According to r²SCAN+SOC, Y2PdAg (P4/mmm) has an electronic density of states near the Fermi level (within about 0.4 eV) of 0.659 states/eV per atom. In the lab, PbCl2 (Pnma) shows a formation enthalpy of -359.4 kJ/mol (C23, 298.15 K). According to r²SCAN, cotunnite PbCl2 (Pnma) has a formation energy per atom of -1.37 eV per atom. According to r²SCAN, Ni3Ga2Al (P4/mmm) has a calculated bandgap of 0.00 eV. At the BEEF-vdW level, Fe substituting for Ga in Ti2GaC MAX phase (P63/mmc) (1 in 8) (remark: doubtful) shows a total spin moment m_s of the cell of 1.459 Bohr magnetons. According to PBEsol, the ruthenium tin selenide RuSnSe (P21/c, no. 14) has a formation energy per atom of -0.27 eV per atom. According to TM, the (11-20) facet of sodium scandium sulfide NaScS2 (R-3m, no. 166) (7.4 Å film) has an ionization energy of 5.29 eV. According to r²SCAN+rVV10, TaNbCo intermetallic (Fmmm, no. 69) (remark: doubtful: it includes the strain energy of another functional's geometry) has a formation energy per atom of -0.15 eV per atom. According to vdW-DF-C09, La2Ir3Ni (R-3m) has an electronic density of states near the Fermi level (within about 0.4 eV) of 0.699 states/eV per atom.